Task: estimate the PET-OMat-S (machine-learned potential) result for TaVO₅ (P2₁/m) (-1% uniaxial strain along [100]).
Answer: energy relative to the unstrained cell 0.648 meV/atom and uniaxial stress, positive in tension -1.672 GPa

Q: What does PET-MAD-S 1.6+D3(BJ) (machine-learned potential) give for a 2D sheet of ZrSn₂S₆ (+1% biaxial strain in its plane)?
A: The energy relative to the unstrained cell is 2.179 meV/atom and the mean in-plane stress, positive in tension is 0.879 N/m.

Q: What does PBEsol give for Pb₄C₃Ge (P-4m2) (-1% biaxial strain in the (001) plane) (remark: doubtful)?
A: The energy relative to the unstrained cell is 1.366 meV/atom.

Task: estimate the PET-OMat-S (machine-learned potential) result for IrCo₄Al₇ (Pmmm) (+0.5% biaxial strain in the (001) plane).
Answer: energy relative to the unstrained cell 0.806 meV/atom and mean in-plane stress, positive in tension 1.716 GPa

Task: estimate the r2SCAN+D3(BJ) result for SnGeSSe₃ (P3m1) (-1% uniaxial strain along [1-100]).
Answer: energy relative to the unstrained cell 0.898 meV/atom and uniaxial stress, positive in tension -1.163 GPa

Q: What does rigid-ion Morse (force field) give for NiO (P4₂/mmc) (-2% uniaxial strain along [100])?
A: The energy relative to the unstrained cell is 4.029 meV/atom and the uniaxial stress, positive in tension is -5.555 GPa.

Q: What does PBE give for ordered Mg₀.₅Cd₀.₅Te (I-42d) (+3% uniaxial strain along [001])?
A: The energy relative to the unstrained cell is 2.243 meV/atom and the uniaxial stress, positive in tension is 0.729 GPa.

Task: estimate the rigid-ion Morse (force field) result for 2H-CuAlO₂ (P6₃/mmc) (-3.6% biaxial strain in the (0001) plane, other dimensions held).
Answer: energy relative to the unstrained cell 34.59 meV/atom and mean in-plane stress, positive in tension -16.99 GPa

Task: estimate the PET-OMAD-S+D3(BJ) (machine-learned potential) result for Ba2ZrTiO6 (Fm-3m) (+3% biaxial strain in the (001) plane).
Answer: energy relative to the unstrained cell 24.18 meV/atom and mean in-plane stress, positive in tension 9.209 GPa

Q: What does SevenNet-l3i5 (machine-learned potential) give for beta-FeB (Pnma) (+2.4% biaxial strain in the (001) plane, other dimensions held)?
A: The energy relative to the unstrained cell is 15.58 meV/atom and the mean in-plane stress, positive in tension is 12.34 GPa.

Q: What does rigid-ion Morse (force field) give for ordered Zr₀.₅Ti₀.₅O₂ (Pmn2₁) (+3% uniaxial strain along [100], other dimensions held)?
A: The energy relative to the unstrained cell is 13.05 meV/atom and the uniaxial stress, positive in tension is 6.836 GPa.

Task: estimate the PBEsol result for CoAg₂Cu₂ (R3m) (+1.5% biaxial strain in the (0001) plane) (remark: doubtful).
Answer: energy relative to the unstrained cell 4.849 meV/atom